DFT results

compound & space group & system & theory & remark & result \\
\hline
Hf₄CuSi (hafnium copper silicide) & P4/mcc, no. 124 & - & DFT (LDA) & - & density of states within about 0.4 eV of the Fermi level 0.972 states/eV per atom \\
Ni₅Si (nickel silicide) & Cmmm, no. 65 & (010) facet, thickness t = 20.4 Å & DFT-HSE06 & - & calculated band gap 0.00 eV \\
Pb₄SnS₅ (lead tin sulfide) & C2/m, no. 12 & (100) facet, thickness t = 12.0 Å & WC & doubtful: it includes the strain energy of another functional's geometry & surface energy 0.61 J/m² \\
Sr2CoPtN & P4/mmm & neutral Sr vacancy, 30-atom cell, from the pure elements & MACE-MPA-0 (machine-learned potential) & - & formation energy 2.82 eV \\
Cu2I3 & Cc & Zn substituting for Cu (site 2 of 2), 1 in 12 & DFT-HSE06 & - & density of states within about 0.4 eV of the Fermi level 0.652 states/eV per atom \\
Ag-In-Ga-Sn compound Ag₂In₂GaSn₃ & C222, no. 21 & - & DFT-r2SCAN & - & formation energy 0.16 eV per atom \\
Mg-La-Zn compound Mg₂LaZn₄ & I4/mmm, no. 139 & (100) facet, thickness t = 10.4 Å & PBEsol+D3(BJ) & - & calculated band gap 0.00 eV \\
ScVO₄ (scandium orthovanadate) & P2/c, no. 13 & (010) facet, thickness t = 10.4 Å & r2SCAN+rVV10 & - & electron affinity 5.39 eV \\
TaNbMo6 & P4/mmm & neutral Nb-on-Ta antisite, 32-atom cell, from the pure elements & r2SCAN+SOC & - & formation energy 0.13 eV \\
Mn₂SbVO₆ & P2₁/c, no. 14 & - & MACE-MPA-0 (machine-learned potential) & not the ground state; without LO-TO splitting & highest zone-center phonon frequency 666 cm⁻¹ \\
GeSiN2O & Pmm2 & P substituting for N (next to 1 Ge and 2 Si), 1 in 16 & DFT (LDA) & doubtful: it includes the strain energy of another functional's geometry & substitution energy 2.75 eV \\
TlPO3 & P21/c & (001) surface, 6.0 Å film & SevenNet-0 (machine-learned potential) & - & surface energy 0.13 J/m² \\
Y₆ZnSe₅ (yttrium zinc selenide) & C2/m, no. 12 & (010) facet, thickness t = 6.1 Å & vdW-DF2 & - & density of states within about 0.2 eV of the Fermi level 0.639 states/eV per atom \\
AlIn₅P₂As₄ & P3m1, no. 156 & P-site C (next to 3 Al and 1 In), 1/8 substitution & DFT-r2SCAN & - & substitution energy 3.63 eV \\
Sr-Mg-Pt-Ga compound SrMg₂PtGa & - & slab cut parallel to the (100) plane, around 9 Å in thickness & DFT-r2SCAN & - & work function 3.39 eV \\
Nb5Se4 & I4/m & Pt substituting for Nb (12-fold site), 20% Pt & DFT-r2SCAN & - & density of states within about 0.4 eV of the Fermi level 0.528 states/eV per atom \\
Li₄RuH₆ (lithium ruthenium hydride) & R-3c, no. 167 & neutral Ru on the Li site (8-fold site), cell size N_atoms = 44 & r2SCAN+SOC & - & net spin moment of the cell 0.995 μB; largest spin moment on one atom 0.698 μB; largest orbital moment on one atom, in size 0.014 μB \\
In₂TeS₄ & I4/m, no. 87 & (100) facet, thickness t = 14.5 Å & WC & doubtful: it includes the strain energy of another functional's geometry & surface energy 0.33 J/m² \\
ReOCl₄ & I4, no. 79 & - & rVV10 & - & largest spin moment on one atom 0.376 μB \\
orthorhombic copper metagermanate & - & nanosheet, 1L & rVV10 & not the ground state & cleavage energy 0.76 J/m² \\
FrNa₂P (francium sodium phosphide) & Pmmn, no. 59 & - & LDA (VWN) & - & calculated band gap 0.00 eV \\
CuMoO₄ (cupric molybdate) & Cmcm, no. 63 & (110) facet, thickness t = 9.6 Å & DFT-HSE06 & doubtful: differences from other cells or methods may come from unequal k-meshes, smearings or other settings & largest spin moment on one atom 0.697 μB \\
Ba2NiF6 & - & (0001) film, about 9 Å thick (on the ordered crystal's own axes) & DFT-PBEsol & - & electron affinity 2.19 eV \\
Rb2RhCo2S4 & Fmmm & (110) surface, 7.4 Å film & DFT (LDA) & - & calculated band gap 0.00 eV \\
In₃TeSeS & P3m1, no. 156 & neutral vacancy on the Se sublattice (site 2 of 2), cell size N_atoms = 36 & HSE06+D3 & - & calculated widest gap near the Fermi level 0.853 eV; calculated gap between filled and empty levels 0.853 eV \\
Fr₂MgH₄ (francium magnesium hydride) & I4/mmm, no. 139 & neutral H self-interstitial, 35-atom host supercell, chemical potentials taken from the elemental phases & DFT-HSE06 & - & formation energy 2.48 eV \\
Ca₂LaFeO₆ (calcium lanthanum iron oxide) & R-3, no. 148 & neutral La on the Ca site, cell size N_atoms = 40 & DFT-PBEsol & not the ground state & net spin moment of the cell 11 μB; largest spin moment on one atom 2.182 μB \\
Y₅Sc₃Sb₈ (yttrium scandium antimonide) & R-3m, no. 166 & neutral vacancy on the Sb sublattice (next to 2 Sc and 4 Y), 32-atom host supercell, chemical potentials taken from the elemental phases & SevenNet-0 (machine-learned potential) & - & formation energy 2.59 eV \\
TiZrO (titanium zirconium oxide) & P3m1, no. 156 & - & DFT-HSE06 & - & elastic constant C33 340.7 GPa; elastic constant C44 116.3 GPa; Poisson's ratio (Hill average) 0.245; longitudinal speed of sound in a polycrystal 7.434 km/s; transverse speed of sound in a polycrystal 4.319 km/s; elastic Debye temperature 593.0 K \\
Hf4ZnN2 & P21/m & neutral Hf-on-Zn antisite, 28-atom cell & DFT-HSE06 & - & density of states within about 0.4 eV of the Fermi level 0.300 states/eV per atom \\
Ca2PbBr6 & P-31m & - & PET-OMat-S+D3(BJ) (machine-learned potential) & without LO-TO splitting & highest zone-center phonon frequency 204 cm⁻¹ \\
Ir-Co-Zn compound Ir₂CoZn & - & slab cut parallel to the (100) plane, around 9 Å in thickness & vdW-DF-C09 & - & density of states within about 0.2 eV of the Fermi level 1.142 states/eV per atom; spin polarisation near the Fermi level -22.65 %; largest spin moment on one atom 1.389 μB \\